Q: What does r²SCAN+rVV10 give for CeThO$_{4}$ (space group P$\bar{3}$m1)?
A: The ΔH$_{f}$ is -3.9 eV per atom.

Task: estimate the DFT-r2SCAN result for ZnGeF$_{6}$ (space group R$\bar{3}$).
Answer: theoretical density 4.43 g/cm^3, energy above the lowest-energy combination of other phases -99 meV per atom and cohesion energy 3.98 eV per atom